Computed values

| crystal | symmetry | case | functional | result |
|---|---|---|---|---|
| WGaB | Cmcm | - | PET-MAD-S 1.6 (machine-learned potential) | formation energy -0.17 eV/atom |
| BaSrTiRuO₆ | P4/mmm | 2:2 superlattice | SevenNet-0 (machine-learned potential) | volume 12.8 Å³/atom |